Computed values

According to r2SCAN+rVV10 with HSE06 band edges, the Th(110) (Fm-3m)/ZnTe(110) (F-43m) interface (remark: this method failed a lab check: a barrier's change between two metals on one substrate) has an electron barrier of 0.98 eV and a hole barrier of 1.05 eV.
At the r2SCAN+rVV10 with HSE06 band edges level, the Os(10-10)/single-layer HfSe2 junction (remark: this method failed a lab check: a barrier's change between two contacts, against spectra) shows an electron barrier of 0.34 eV and a hole barrier of 0.796 eV.
At the r2SCAN with hybrid band edges level, an a-Hf0.8P0.2O2.1/Ge gate stack (remark: a learned potential made the glass; this method failed its lab check) shows an electron barrier of 3.07 eV and a hole barrier of 3.269 eV.
At the r2SCAN+rVV10 with HSE06 band edges level, the VTc(110) (Pm-3m)/RbSmS2(10-14) (R-3m) interface (remark: this method failed a lab check: a barrier's change between two metals on one substrate; 4f levels left out) shows an electron barrier of 0.57 eV and a hole barrier of 2.52 eV.
According to DFT-HSE06, Sn in place of Ga at the interface of Pt(001) on GaAs(001) (1.56×10¹⁴ per cm²) (remark: a lone dopant may differ; an idealized interface; the same calculation in r2SCAN failed its lab check on Si and Ge) has an electron barrier of 1.02 eV and a hole barrier of 0.33 eV.
At the r2SCAN+rVV10 with HSE06 band edges level, the NbAu2(10-10) (P6/mmm)/Cs2ZrCl6(111) (Fm-3m) interface (remark: this method failed a lab check: a barrier's change between two metals on one substrate) shows an electron barrier of 0.39 eV and a hole barrier of 4.53 eV.
At the r2SCAN with hybrid band edges level, an a-Ga0.7Ta0.3O1.8/InP gate stack (remark: a learned potential made the glass; this method failed its lab check) shows an electron barrier of 1.548 eV and a hole barrier of 2.777 eV.
At the r2SCAN+rVV10 with HSE06 band edges level, the LaB6(111) (Pm-3m)/ZnO(11-20) (P63mc) interface (remark: this method failed a lab check: a barrier's change between two metals on one substrate) shows an electron barrier of -0.09 eV and a hole barrier of 2.61 eV.
According to r2SCAN+rVV10 with HSE06 band edges, the Co2Si(001) (Pnma)/Al2O3(100) (C2/m) interface (remark: this method failed a lab check: a barrier's change between two metals on one substrate) has an electron barrier of 2.81 eV and a hole barrier of 3.83 eV.
According to r2SCAN+rVV10 with HSE06 band edges, the LiPb(10-11) (R-3m)/CaO2(001) (I4/mmm) interface (remark: this method failed a lab check: a barrier's change between two metals on one substrate) has an electron barrier of 1.16 eV and a hole barrier of 3.95 eV.
According to r2SCAN with HSE06 band edges, the ScZn–AlGaN2(10-10) interface (remark: this method failed its lab check) has an electron barrier of 1.38 eV and a hole barrier of 2.80 eV.
According to r2SCAN with HSE06 band edges, the Zr–InAlP2(001) interface (remark: this method failed a lab check: a barrier's change between two contacts on one III–V crystal; this method failed a lab check: a barrier's change between two nitrides or other such compounds on Si or Ge) has an electron barrier of 1.02 eV and a hole barrier of 1.21 eV.